Crystal; Case; Functional; Remark; Result
Ru(cod)(CO)3 adsorbed on Ru(0001); cod: 1,5-cyclooctadiene; rev-vdW-DF2; a ligand is bound by another atom than usual; "ΔE_ZPE,ads -0.07 eV; net adsorbate charge (Bader partitioning of the electron density) -1.05 e; adsorption-induced work function change at a coverage of one adsorbate per 1.59 nm² -0.74 eV; highest unscaled harmonic adsorbate frequency ω_max 3060 1/cm"
Mo(321) with adsorbed SiCl4; -; rev-vdW-DF2; some starts fell apart, so it may be short-lived; "ΔE_ZPE,ads 0 eV; net adsorbate charge (Bader partitioning of the electron density) -0.24 e; adsorption-induced work function change at a coverage of one adsorbate per 1.11 nm² -0.49 eV; highest unscaled harmonic adsorbate frequency ω_max 576 1/cm"
MoO2 on Si-terminated tetragonal MoSi2(112); -; rev-vdW-DF2; -; "ΔE_ZPE,ads 0.05 eV; net adsorbate charge (Bader partitioning of the electron density) -1.59 e; adsorption-induced work function change at a coverage of one adsorbate per 1.24 nm² 0.14 eV; highest unscaled harmonic adsorbate frequency ω_max 592 1/cm"
NH3/RuAl(100) (Al-terminated); -; rev-vdW-DF2; -; "ΔE_ZPE,ads 0.1 eV; net adsorbate charge (Bader partitioning of the electron density) -0.08 e; adsorption-induced work function change at a coverage of one adsorbate per 1.07 nm² -0.74 eV; highest unscaled harmonic adsorbate frequency ω_max 3430 1/cm"